{"compound": "gas-phase dedimerization of (AlF3)2 to 2 AlF3", "method": "ωB97M-V//ωB97X-D3(BJ)", "remark": "not checked against measurements", "bond dissociation energy at 0 K [eV]": 2.09}
{"compound": "the gas-phase dissociation Mo(NtBu)2(NH2)2 → Mo(NtBu)(NH2)2 + NtBu", "method": "ωB97M-V//ωB97X-D3(BJ)", "remark": "not checked against measurements; a ground state's spin is unsure", "bond dissociation energy at 0 K [eV]": 4.70}
{"compound": "gas-phase dissociation nPr → C2H5 + CH2", "system": "parent molecule: propyl radical", "method": "r2SCAN-D4//ωB97X-D3(BJ)", "remark": "not checked against measurements", "bond dissociation energy at 0 K [eV]": 3.93}
{"compound": "gas-phase SeOCl2 fragmenting into SeOCl and atomic chlorine", "method": "PBE0-D3(BJ)//ωB97X-D3(BJ)", "remark": "not checked against measurements", "bond dissociation energy at 0 K [eV]": 2.22}
{"compound": "gas-phase RhCl2(NH2) fragmenting into RhCl(NH2) and atomic chlorine", "method": "B2GP-PLYP-D3(BJ)//ωB97X-D3(BJ)", "remark": "not checked against measurements; a ground state's spin is unsure", "bond dissociation energy at 0 K [eV]": 3.01}
{"compound": "gas-phase dissociation isoprene → CH3C(CH2)CCH2 + H", "system": "parent molecule: 2-methyl-1,3-butadiene", "method": "CCSD(T)//ωB97X-D3(BJ)", "remark": "not checked against measurements", "bond dissociation energy at 0 K [eV]": 4.36}
{"compound": "gas-phase ZrCl3(OCH2CF3) fragmenting into ZrCl2(OCH2CF3) and atomic chlorine", "method": "PBE0-D3(BJ)//ωB97X-D3(BJ)", "remark": "not checked against measurements", "bond dissociation energy at 0 K [eV]": 4.93}
{"compound": "the gas-phase dissociation B(CF3)Cl2 → BCl2 + CF3", "method": "B2GP-PLYP-D3(BJ)//ωB97X-D3(BJ)", "remark": "not checked against measurements", "bond dissociation energy at 0 K [eV]": 4.20}
{"compound": "gas-phase dissociation Mo(NtBu)2Me2 → Mo(NtBu)2Me + CH3", "method": "r2SCAN-D4//ωB97X-D3(BJ)", "remark": "not checked against measurements", "bond dissociation energy at 0 K [eV]": 2.83}
{"compound": "the gas-phase dissociation CHClI2 → CHI2 + Cl", "method": "ωB97M-V//ωB97X-D3(BJ)", "remark": "not checked against measurements", "bond dissociation energy at 0 K [eV]": 3.15}
{"compound": "BF + NH2 dissociation channel of the isolated BF(NH2) molecule", "method": "B2GP-PLYP-D3(BJ)//ωB97X-D3(BJ)", "remark": "not checked against measurements", "bond dissociation energy at 0 K [eV]": 3.43}
{"compound": "gas-phase GeCl3(OCH2CF3) fragmenting into GeCl2(OCH2CF3) and atomic chlorine", "method": "ωB97M-V//ωB97X-D3(BJ)", "remark": "not checked against measurements", "bond dissociation energy at 0 K [eV]": 3.80}
{"compound": "gas-phase dissociation Mo(C4H6) → Mo + 1,3-C4H6", "system": "ligand: butadiene", "method": "r2SCAN-D4//ωB97X-D3(BJ)", "remark": "not checked against measurements; a ground state's spin is unsure", "bond dissociation energy at 0 K [eV]": 1.11}
{"compound": "the gas-phase dissociation AsOBr2 → AsOBr + Br", "method": "B2GP-PLYP-D3(BJ)//ωB97X-D3(BJ)", "remark": "not checked against measurements", "bond dissociation energy at 0 K [eV]": 0.65}
{"compound": "gas-phase WHF2 fragmenting into WHF and atomic fluorine", "method": "ωB97M-V//ωB97X-D3(BJ)", "remark": "not checked against measurements; a ground state's spin is unsure", "bond dissociation energy at 0 K [eV]": 5.89}
{"compound": "gas-phase dissociation IrCp(chd) → Ir(chd) + Cp", "system": "chd: 1,3-cyclohexadiene", "method": "ωB97M-V//ωB97X-D3(BJ)", "remark": "not checked against measurements", "bond dissociation energy at 0 K [eV]": 5.57}
{"compound": "the gas-phase dissociation TaO(NH2) → Ta(NH2) + O", "method": "r2SCAN-D4//ωB97X-D3(BJ)", "remark": "not checked against measurements", "bond dissociation energy at 0 K [eV]": 8.15}
{"compound": "gas-phase dissociation PdCpF → PdCp + F", "method": "B2GP-PLYP-D3(BJ)//ωB97X-D3(BJ)", "remark": "not checked against measurements; a ground state's spin is unsure; a structure keeps a stray imaginary mode", "bond dissociation energy at 0 K [eV]": 3.71}
{"compound": "gas-phase MoOF fragmenting into MoO and atomic fluorine", "method": "r2SCAN-D4//ωB97X-D3(BJ)", "remark": "not checked against measurements", "bond dissociation energy at 0 K [eV]": 6.00}
{"compound": "the gas-phase dissociation SiFBr → SiF + Br", "method": "CCSD(T)//ωB97X-D3(BJ)", "remark": "not checked against measurements", "bond dissociation energy at 0 K [eV]": 3.87}
{"compound": "gas-phase CFBr fragmenting into CBr and atomic fluorine", "method": "r2SCAN-D4//ωB97X-D3(BJ)", "remark": "not checked against measurements", "bond dissociation energy at 0 K [eV]": 4.99}
{"compound": "gas-phase dissociation LaH(OMe)2 → La(OMe)2 + H", "method": "r2SCAN-D4//ωB97X-D3(BJ)", "remark": "not checked against measurements", "bond dissociation energy at 0 K [eV]": 2.67}
{"compound": "gas-phase dissociation ZnHPh → ZnPh + H", "method": "r2SCAN-D4//ωB97X-D3(BJ)", "remark": "not checked against measurements", "bond dissociation energy at 0 K [eV]": 3.29}
{"compound": "gas-phase AsHBr fragmenting into AsBr and atomic hydrogen", "method": "r2SCAN-D4//ωB97X-D3(BJ)", "remark": "not checked against measurements", "bond dissociation energy at 0 K [eV]": 2.73}
{"compound": "gas-phase dissociation Ir(acac) → Ir + acac", "system": "acac: acetylacetonato", "method": "r2SCAN-D4//ωB97X-D3(BJ)", "remark": "not checked against measurements; includes a large, rough spin-orbit shift", "bond dissociation energy at 0 K [eV]": 3.43}
{"compound": "gas-phase dissociation Ta(NEt)I3 → Ta(NEt)I2 + I", "method": "B2GP-PLYP-D3(BJ)//ωB97X-D3(BJ)", "remark": "not checked against measurements", "bond dissociation energy at 0 K [eV]": 3.76}
{"compound": "the gas-phase dissociation ScBr2(NH2) → ScBr(NH2) + Br", "method": "ωB97M-V//ωB97X-D3(BJ)", "remark": "not checked against measurements", "bond dissociation energy at 0 K [eV]": 4.59}
{"compound": "gas-phase WHF3 fragmenting into WHF2 and atomic fluorine", "method": "CCSD(T)//ωB97X-D3(BJ)", "remark": "not checked against measurements; a ground state's spin is unsure", "bond dissociation energy at 0 K [eV]": 5.53}
{"compound": "InCl + H2O dissociation channel of the isolated InCl(OH2) molecule", "method": "PBE0-D3(BJ)//ωB97X-D3(BJ)", "remark": "not checked against measurements", "bond dissociation energy at 0 K [eV]": 0.36}
{"compound": "gas-phase OsO2F fragmenting into OsO2 and atomic fluorine", "method": "r2SCAN-D4//ωB97X-D3(BJ)", "remark": "not checked against measurements", "bond dissociation energy at 0 K [eV]": 5.16}
{"compound": "gas-phase OsOCl4 fragmenting into OsOCl3 and atomic chlorine", "method": "r2SCAN-D4//ωB97X-D3(BJ)", "remark": "not checked against measurements", "bond dissociation energy at 0 K [eV]": 2.49}
{"compound": "gas-phase CoClBr2 fragmenting into CoBr2 and atomic chlorine", "method": "r2SCAN-D4//ωB97X-D3(BJ)", "remark": "not checked against measurements", "bond dissociation energy at 0 K [eV]": 2.60}